According to HSE06+D3(BJ), substitutional Li on the Se site (Li(Se)) (site 2 of 2) in γ-GaSe [No. 160] (1 of 14 replaced) (remark: doubtful) has a total magnetization of the cell of 0.500 μB and a largest local magnetic moment (spin contribution) of 0.048 μB. According to rVV10, substitutional Hf on the Ag site (Hf(Ag)) in orthorhombic AgC4N3 [No. 46] (1 of 4 replaced) has a total magnetization of the cell of 1 μB and a largest local magnetic moment (spin contribution) of 0.172 μB. At the vdW-DF-cx level, a neutral vacant Sn site (Va(Sn)) (8-fold site) in tetragonal HfSn2SiO8 [No. 119] (48 atoms/cell) (remark: doubtful) shows a total magnetization of the cell of 0.282 μB and a largest local magnetic moment (spin contribution) of 0.079 μB. According to DFT (PBEsol), Cl substituting for O (site 3 of 3) in La2ZnTiO6 [P21/c] (1 in 24) has a total magnetization of the cell of 1 μB and a largest local magnetic moment (spin contribution) of 0.195 μB. At the DFT (PBEsol) level, a neutral Co self-interstitial (Co(i)) in trigonal SrCoAsO6 [No. 149] (27 atoms/cell) shows a total magnetization of the cell of 3 μB and a largest local magnetic moment (spin contribution) of 0.651 μB. At the PBEsol+D3(BJ) level, substitutional Sn on the Sb site (Sn(Sb)) in hexagonal NaGeSb [No. 186] (1 of 8 replaced) (remark: doubtful) shows a total magnetization of the cell of 0.000 μB and a largest local magnetic moment (spin contribution) of 0.000 μB. At the r2SCAN meta-GGA level, Se substituting for Cl in Fr2PtCl6 [Fm-3m] (1 in 24) shows a total magnetization of the cell of 1 μB and a largest local magnetic moment (spin contribution) of 0.515 μB. At the revTPSS level, a neutral vacant Cs site (Va(Cs)) in rhombohedral CsCrTe2 [No. 160] (28 atoms/cell) (remark: doubtful: the moment doesn't fit the electron count, so bands are partly filled on this k-mesh) shows a total magnetization of the cell of 20.4 μB and a largest local magnetic moment (spin contribution) of 3.229 μB. According to r2SCAN+D3(BJ)-ATM, substitutional Ir on the Cu site (Ir(Cu)) in delafossite CuInO2 (1 of 13 replaced) has a total magnetization of the cell of 2 μB and a largest local magnetic moment (spin contribution) of 1.161 μB. At the r2SCAN+D3(BJ) level, substitutional Sc on the Ti site (Sc(Ti)) (site 2 of 2) in orthorhombic BaTiO3 [No. 20] (1 of 6 replaced) shows a total magnetization of the cell of 1 μB and a largest local magnetic moment (spin contribution) of 0.465 μB. According to r2SCAN+rVV10, substitutional Sb on the Mo site (Sb(Mo)) in hexagonal W3MoSe4Te4 [No. 187] (1 of 4 replaced) (remark: doubtful) has a total magnetization of the cell of 0.133 μB and a largest local magnetic moment (spin contribution) of 0.039 μB. At the r2SCAN+rVV10 level, substitutional Mo on the Al site (Mo(Al)) in rhombohedral LaAlO3 (1 of 8 replaced) shows a total magnetization of the cell of 3 μB and a largest local magnetic moment (spin contribution) of 1.709 μB. According to TASK, Si substituting for N (site 1 of 4) in HfTi5N4O6 [Cm] (1 in 12) has a total magnetization of the cell of 1 μB and a largest local magnetic moment (spin contribution) of 0.333 μB. According to r2SCAN meta-GGA, substitutional Co on the Ni site (Co(Ni)) in tetragonal Fe3Ni [No. 139] (1 of 9 replaced) has a total magnetization of the cell of 83.38 μB and a largest local magnetic moment (spin contribution) of 3.041 μB. According to r2SCAN+D3(BJ)-ATM, a neutral vacant Rb site (Va(Rb)) in orthorhombic Rb2CuTaS4 [No. 70] (32 atoms/cell) has a total magnetization of the cell of 0.988 μB and a largest local magnetic moment (spin contribution) of 0.121 μB. At the r2SCAN meta-GGA level, Fe substituting for Ge in NaGaGeS4 [I-4] (1 in 4) shows a total magnetization of the cell of 4 μB and a largest local magnetic moment (spin contribution) of 3.133 μB. According to r2SCAN meta-GGA, substitutional Ti on the Mo site (Ti(Mo)) in wolframite-type NiMoO4 (1 of 8 replaced) (remark: not the ground state) has a total magnetization of the cell of 14 μB and a largest local magnetic moment (spin contribution) of 1.609 μB. According to MS-B86bl, substitutional Al on the Ge site (Al(Ge)) in cubic Sr3GeO5 [No. 215] (1 of 4 replaced) has a total magnetization of the cell of 1 μB and a largest local magnetic moment (spin contribution) of 0.187 μB. At the r2SCAN+D3(BJ) level, substitutional S on the O site (S(O)) (site 4 of 6) in monoclinic Ca2LaRuO6 [No. 7] (1 of 24 replaced) (remark: not the ground state) shows a total magnetization of the cell of 12 μB and a largest local magnetic moment (spin contribution) of 1.795 μB. According to AM05, Fe substituting for Ge in AgGeSiP3 [Cm] (25% Fe) (remark: doubtful) has a total magnetization of the cell of 0.429 μB and a largest local magnetic moment (spin contribution) of 0.322 μB. At the r2SCAN meta-GGA level, substitutional Pb on the Bi site (Pb(Bi)) in monoclinic BiVO4 [No. 5] (1 of 4 replaced) shows a total magnetization of the cell of 1 μB and a largest local magnetic moment (spin contribution) of 0.166 μB. According to SOGGA, neutral antisite Co on the Pd sublattice (Co(Pd)) in monoclinic CoPdNi2 [No. 8] (36 atoms/cell) (remark: doubtful) has a total magnetization of the cell of 31.62 μB. At the r2SCAN meta-GGA level, a neutral Al vacancy (site 1 of 4) in BaAl4Se7 [Pc] (24-atom cell) shows a total magnetization of the cell of 1.002 μB and a largest local magnetic moment (spin contribution) of 0.399 μB. At the PBEsol+D3(BJ) level, substitutional Te on the I site (Te(I)) in rhombohedral NaICl2 [No. 166] (1 of 7 replaced) shows a total magnetization of the cell of 1 μB and a largest local magnetic moment (spin contribution) of 0.738 μB.